Within SCAN+rVV10, CdPb3S4 (space group Pm-3m) is found to have a DOS within ~0.4 eV of EF of 0.088 states/eV per atom.